Task: estimate the r²SCAN ΔSCF on HSE06 geometries result for an O atom (bonded to 2 Si at 1.62 Å with an angle of 148°; 2.4 Å from the defect's centre; 5.5 Å into the amorphous SiO2 from the interface) at an O vacancy (charge 0; 4.5 Å into the amorphous SiO2 from the interface) in a stack of SiO2 on (001)-oriented Si0.75Ge0.25 strained to match the silicon lattice (remark: atoms' shifts narrowly missed their lab check; one small model of the interface; the alloy is an ordered stand-in).
Answer: O 1s binding energy shift with respect to the same atom without the defect -0.11 eV

Q: What does DD-PBE0 give for nitrogen substituting for oxygen in amorphous indium gallium zinc oxide (In:Ga:Zn = 2:1:1) (at an O site originally bonded to Ga at 1.87 Å, In at 2.05 Å, In at 2.14 Å, Fermi level at the conduction band minimum, against ½N2 and ½O2) (remark: a learned potential made the glass; not checked against measurements, and a related check on crystals missed; one site in one model)?
A: The defect formation energy, q = +1 is 6.28 eV and the defect formation energy, q = -1 is 3.87 eV.

Task: estimate the PBEsol (partly with r²SCAN force constants) + T-matrix and Boltzmann transport result for Sb on Si's site in β-Si3N4 [P63/m] (charge +1, no free-carrier scattering, 1e20 defects/cm³) (remark: the same calculation in r2SCAN missed its lab check on dopants that give free carriers; the defect's scattering is probably a little low; this method makes the pure crystal's conductivity far too high).
Answer: average phonon-defect scattering rate at 2 THz due to force-constant changes only 0.43 ns⁻¹, average phonon-defect scattering rate at 3 THz due to force-constant changes only 4.8 ns⁻¹, average phonon-defect scattering rate at 4 THz due to force-constant changes only 7.7 ns⁻¹, average phonon-defect scattering rate at 6 THz due to force-constant changes only 77 ns⁻¹, average phonon-defect scattering rate at 8 THz due to force-constant changes only 100 ns⁻¹ and average phonon-defect scattering rate at 12 THz due to force-constant changes only 78 ns⁻¹

Q: What does PBE0-D3(BJ) give for the gas-phase reaction BH3(SMe2) → BH3 + Me2S (remark: this method missed its lab check)?
A: The bond dissociation enthalpy at 298 K is 126.2 kJ/mol and the reaction entropy at a temperature of 298 K and a pressure of 1 bar is 143 J/(mol K).

Task: estimate the PBE0-D3(BJ)//ωB97X-D3(BJ) result for gaseous CoCl2(py)⁺ (quintet, cation of: dichloro(pyridine)cobalt) (remark: the triplet is spin-contaminated, so the true gap may differ much).
Answer: ΔE(quintet → triplet) excluding zero-point energy 0.66 eV

Task: estimate the DFT-HSE06 result for the V_Zr center (V = vanadium) in free-standing monolayer ZrSe2 (1T polytype) (remark: a carrier spreads over the cell; such sites, shapes and spins missed their lab check).
Answer: shortest V–Se interatomic distance at charge 0 2.62 Å and Bader partial charge on the V atom, cell charge 0 1.46 e

Task: estimate the r²SCAN ΔSCF result for the P_{N}–H_{i} pair in wurtzite GaN (charge +1, atom: N with 1 H at 1.02 Å and 3 Ga at 1.95 to 1.98 Å, 1.0 Å from the defect) (remark: such values missed their lab check).
Answer: N 1s core-level shift relative to the perfect crystal 1.16 eV, initial-state N 1s binding-energy shift with respect to the pristine crystal 0.90 eV and final-state term of the N 1s CLS (referenced to the defect-free bulk) 0.26 eV

Task: estimate the DFT-r2SCAN result for an In atom (neighbours O at 2.12, 2.15, 2.19, 2.24 and 2.51 Å; nearest metal Ga at 2.97 Å; 3.71 Å from the defect) at an O vacancy (charge +1; the missing O was bonded to 1 In and 2 Ga; nearest metals Ga at 1.7 Å, In at 1.9 Å, Ga at 2.3 Å, In at 2.7 Å and Ga at 3.5 Å) in amorphous indium-gallium oxide (1:2 In:Ga) (remark: not checked against measurements; a learned potential made the glass; this method's Ga and In couplings were 30 to 70% too small in two measured radicals; the isotropic part lacks core polarization; this form is never the stable one in HSE06).
Answer: A_iso(¹¹⁵In) 805 MHz, principal hyperfine parameter A_ii of ¹¹⁵In (smallest in magnitude) 782 MHz, ¹¹⁵In hyperfine coupling tensor principal component (intermediate in magnitude) 784 MHz and principal ¹¹⁵In hyperfine coupling constant of greatest magnitude 848 MHz

Task: estimate the r²SCAN + Boltzmann transport with a constant mean free path result for the scandium cobalt boride ScCoB4 [Pbam] (r2SCAN structure, axes c < a < b) (remark: this method missed its lab check; the mean Hall coefficient's sign depends on the scattering that is assumed; the bands' parts of the mean Hall coefficient nearly cancel, so unequal scattering could change even its sign).
Answer: ordinary Hall coefficient R_0 at 295 K in a weak field parallel to a (negative for electron-like carriers) -0.785 ×10⁻¹⁰ m³/C, weak-field ordinary Hall coefficient at 295 K with the magnetic field along the b axis 3.09 ×10⁻¹⁰ m³/C, ordinary part of the weak-field Hall coefficient at 295 K for H//c (R_H < 0 if electron-like) -4.39 ×10⁻¹⁰ m³/C and low-field ordinary Hall constant at 295 K, averaged over field directions (positive if hole-like) -0.697 ×10⁻¹⁰ m³/C

Task: estimate the CCSD(T)//PBE0-D3(BJ) result for the gas-phase reaction Ti(NMe2)3(OiPr) → Ti(NMe2)3 + OiPr (remark: not checked against measurements).
Answer: bond dissociation enthalpy at 298 K 468.2 kJ/mol

Task: estimate the ωB97M-V//ωB97X-D3(BJ) result for the gas-phase dissociation SiHMe3 → SiHMe2 + CH3 (remark: not checked against measurements).
Answer: bond strength (BDE, 0 K) 3.95 eV

Task: estimate the RPBE on rescaled r²SCAN geometries result for a substrate-free layer, 0.52 nm thick, parallel to the (100) plane of niobium arsenide NbAs [I41md] (3 atomic layers, 300 K, current along [001]) (remark: not checked against measurements; very sensitive to the Fermi level).
Answer: Sharvin conductance per unit width 1.55 G₀/nm, Sharvin conductance per unit cross section G_Sh/A 0.229 ×10¹⁵ S/m², ballistic conductance per area normalized to the bulk value 10.3, conductivity normalised by its bulk value at the same constant τ 6.12 and majority-spin fraction of the ballistic conductance 56 %